{"formula": "Ge2SeTe", "sg": "Pmn2_1, No. 31", "case": "+1.2% biaxial strain in the (010) plane", "xc": "rev-vdW-DF2", "remark": "doubtful", "effective mass of electrons [m0]": 0.27}
{"formula": "CoRh2Se2S2", "sg": "Imma, No. 74", "xc": "PBEsol+DMFT", "largest local d moment surviving at long times in the paramagnet [μB]": 0.619, "largest instantaneous d-shell magnetic moment [μB]": 1.593, "mass enhancement m*/m": 1.548}
{"formula": "Mn2FePtNi2", "sg": "P4mm, No. 99", "xc": "PBEsol", "atomic volume [A^3/atom]": 12.3}
{"formula": "cupric oxide (CuO)", "sg": "Cmce, No. 64", "case": "-0.5% uniaxial strain along [100]", "xc": "LDA", "mean density of states in a window of roughly ±0.2 eV centred on E_F [states/eV per atom]": 0.719}
{"formula": "Ge3S5Se", "sg": "R3", "xc": "sX-LDA", "calculated minimum vertical band gap [eV]": 1.110}
{"formula": "CBr2Se4", "sg": "Pna2_1, No. 33", "case": "at 1 GPa", "xc": "MACE-MPA-0+D3(BJ) (machine-learned potential)", "remark": "doubtful: it relaxed to a cell whose proportions differ from the given one's by over 8%; without LO-TO splitting", "highest optical phonon frequency at Γ [cm⁻¹]": 749}
{"formula": "cubic SRO", "sg": "Pm-3m, No. 221", "xc": "HSE06", "largest single-site spin moment (m_max) [μB]": 1.402, "experiment": "SrRuO3 (perovskite, Pnma): ordered moment 1.4 μB (for Ru, neutron diffraction)"}
{"formula": "SrPbSn2O6", "sg": "I-42m", "case": "+3% biaxial strain in the (100) plane", "xc": "WC", "effective mass of electrons [m0]": 0.44}
{"formula": "Mg2Pd2Ga3", "sg": "C2/m", "xc": "SevenNet-l3i5 (machine-learned potential)", "remark": "without LO-TO splitting", "highest optical phonon frequency at Γ [cm⁻¹]": 217}
{"formula": "Au2Pt7", "sg": "P-31m, No. 162", "xc": "r2SCAN", "atomic volume [A^3/atom]": 15.7}
{"formula": "Sc3InAl2N6", "sg": "Amm2, No. 38", "xc": "r2SCAN", "remark": "doubtful", "effective mass of electrons [m0]": 0.37}
{"formula": "Y2Hf3N4", "sg": "P-3m1", "xc": "PET-OMat-S (machine-learned potential)", "arithmetic mean of the Voigt and Reuss shear moduli [GPa]": 113.3, "VRH Young's modulus [GPa]": 280.3, "second-order elastic constant C11 [GPa]": 348.8, "second-order elastic constant C12 [GPa]": 89.46, "second-order elastic constant C13 [GPa]": 95.40, "second-order elastic constant C33 [GPa]": 342.4}